First-principles data

NbW2SiGe5 (Cm), (010) surface, 4.7 Å film by PBEsol -> surface energy σ 1.9 J m⁻²
Sn3SSe2 (P-3m1), (10-10) surface, 7.2 Å film by PBEsol -> surface energy σ 0.3 J m⁻²
B1 RbCl(001), t_film = 13.1 Å by PET-OMAD-S (machine-learned potential) -> surface energy σ 0.1 J m⁻²
CsRbCl₂(110) (P4/mmm, #123), t_film = 6.7 Å by PET-OMat-S (machine-learned potential) -> surface energy σ 0.1 J m⁻²
CuPt-ordered In₂AsSb(112̄0), t_film = 6.6 Å by PET-MAD-S 1.6 (machine-learned potential) -> surface energy σ 0.5 J m⁻²
NbVN₂(112̄0) (P3m1, #156), t_film = 6.1 Å by PBE (remark: doubtful: it includes the strain energy of another functional's geometry) -> surface energy σ 1.5 J m⁻²
NbIrSi(001) (Pnma, #62), t_film = 10.9 Å by PET-OMat-S (machine-learned potential) -> surface energy σ 2.6 J m⁻²
RhGe (Pnma), (001) surface, 12.9 Å film by PET-OMat-S (machine-learned potential) -> surface energy σ 1.4 J m⁻²
AlB2-type CaGa₂(112̄0), t_film = 10.8 Å by PBE -> surface energy σ 1.0 J m⁻²
hexagonal Ni₃Sn(0001), t_film = 10.5 Å by WC (remark: doubtful: it includes the strain energy of another functional's geometry) -> surface energy σ 1.6 J m⁻²
NbW2Si6 (C2/m), (100) surface, 4.0 Å film by PBE -> surface energy σ 2.0 J m⁻²
3R-AgInO₂(101̄0), t_film = 5.8 Å by PW91 (remark: doubtful: it includes the strain energy of another functional's geometry) -> surface energy σ 1.0 J m⁻²
CrSi₂(110) (I4/mmm, #139), t_film = 10.8 Å by PBE (remark: doubtful: it includes the strain energy of another functional's geometry) -> surface energy σ 2.0 J m⁻²
tetragonal WSi2 (I4/mmm), (110) surface, 11.3 Å film by PBEsol (remark: doubtful: it includes the strain energy of another functional's geometry) -> surface energy σ 2.5 J m⁻²
MgCdTe₂(112̄0) (R3m, #160), t_film = 7.0 Å by PBE -> surface energy σ 0.3 J m⁻²
ZnGeAs2 (R3m), (11-20) surface, 8.0 Å film by PET-MAD-S 1.6 (machine-learned potential) -> surface energy σ 0.6 J m⁻²